| Crystal | Symmetry | Theory | Remark | Energy relative to the composition-weighted average of ZrMnCoGe and ZrMnCoSi in their F-43m forms [meV atom⁻¹] |
|---|---|---|---|---|
| Co3GeMn3Si2Zr3 | Imm2, orthorhombic | r2SCAN+rVV10 | doubtful: it includes the strain energy of another functional's geometry | -0.153 |